Simulation summary

Within PBEsol, Ti₂Al(100) surface in No. 62 (10.2 Å thick film) is found to have a work function φ of 3.81 eV.

LiAs(100) surface in No. 14 (10.2 Å thick film) was studied in WC (remark: doubtful: it includes the strain energy of another functional's geometry), where its surface energy equals 0.29 J/m^2.

Ir3Pt in I4/mmm was studied in optB86b-vdW, where its electronic DOS in a window of about ±0.4 eV centered on the Fermi energy equals 1.133 states/eV per atom.

Within HSE12s, CaZn₃Ge₂(100) surface in No. 12 (21.5 Å thick film) (remark: doubtful: it includes the strain energy of another functional's geometry) is found to have a surface energy of 0.90 J/m^2.